## SnS/PtTe2 heterobilayer
HSE06 with r²SCAN's spin-orbit shift results
computed band gap of PtTe2: 0.646 eV
computed band gap of SnS: 2.126 eV

## SiC(110) (F-43m)/cubic GaN(110) heterojunction
HSE06 results
remark: this method missed its lab check
barrier height for electrons going from GaN to SiC: -0.08 eV
measured: the interface of SiC with GaN: conduction band offset 0.62 eV (in size, on 6H-SiC, type-II)

## film of tetragonal Zr2Si(101) on α-CdP2(100)
r²SCAN+rVV10 with HSE06 band edges results
remark: this method failed a lab check: a barrier's change between two metals on one substrate
n-type Schottky barrier: 0.86 eV
p-type Schottky barrier: 1.25 eV

## V on a GaP(100) substrate
r2SCAN results
interfacial energy γ: -0.27 J/m2

## film of bcc Na(100) on cubic AlP(110)
r²SCAN+rVV10 with HSE06 band edges results
remark: this method failed a lab check: a barrier's change between two metals on one substrate
n-type Schottky barrier: 0.77 eV
p-type Schottky barrier: 1.49 eV

## cubic ErAuSn(110)/sulvanite-type Cu3TaTe4(110) junction
r²SCAN+rVV10 results
work of separation (WoS): 1.14 J/m2
minimum atom–atom distance between film and substrate: 2.44 Å
interface dipole (ID): -0.41 eV

## 1L-antimonene in contact with VN(100)
r²SCAN+rVV10 results
unrelaxed separation energy per unit area: 0.551 J/m2
interface distance d: 3.011 Å
work function Φ of the contact: 3.783 eV
sheet-induced vacuum level shift: 0.116 eV

## orthorhombic AlGaN2(100) [wurtzite (11-20)]/tetragonal Ba4Sb2O(001) heterojunction
r²SCAN+rVV10 with HSE06 band edges results
barrier height for holes going from AlGaN2 to Ba4Sb2O: -2.67 eV
barrier height for electrons going from Ba4Sb2O to AlGaN2: 0.77 eV

## cubic CoSi2(110)/rhombohedral LaAlO3(11-20) junction
r²SCAN+rVV10 results
remark: this method failed a lab check: work of separation
work of separation (WoS): 1.89 J/m2

## TiPdGe on BP(110)
r²SCAN with HSE06 band edges results
remark: this method failed its lab check
n-type Schottky barrier: 1.08 eV
p-type Schottky barrier: 0.87 eV

## amorphous Nb0.8Sn0.2O1.75N0.44/4H-SiC heterojunction
dielectric-dependent PBE0 results
remark: a learned potential made the glass
computed band gap of the dielectric: 3.781 eV

## Ti2Pd3 on an InGaAs2(001) substrate
r2SCAN results
interfacial energy γ: 0.33 J/m2